formula, system, method, remark, "log10 A (s⁻¹), reaction from the adsorbed state, 250 °C", "lg(k/s⁻¹) for the reaction starting from the adsorbed state, 250 °C"
"SiOCH model surface of methylated a-SiO₂ (2.8 Si-CH₃/nm², 1.4 OH/nm²)", "reaction C-H* + RuO4 → C-(RuO4·H)* at a full inhibitor layer of HCOOH (bound by HCOOH + OH* → CHO2* + H2O; 1.4 per nm²), 1.45 nm² slab cell, gas phase at 10 Pa", transition-state theory on r2SCAN+rVV10, not checked against measurements; one patch of a glass that a learned potential made; the slab may have a lower form; with estimated vibrations, 11.4, -0.7
bare Ru(0001) surface, "reaction [C5H14NSi]* + Ta(NMe2)5 → NMe2* + [C5H14NSi]Ta(NMe2)4* (Ta(NMe2)5 = pentakis(dimethylamido)tantalum) at a full inhibitor layer of (dimethylamino)trimethylsilane (bound by SiMe3(NMe2) → SiC5H14N* + ½ H2; 1.9 per nm²), less one molecule per cell,, 1.57 nm² slab cell, gas phase at 10 Pa", transition-state theory on r2SCAN+rVV10, "not checked against measurements; from a constrained structure, not a true saddle; with estimated vibrations", 9.0, -22.6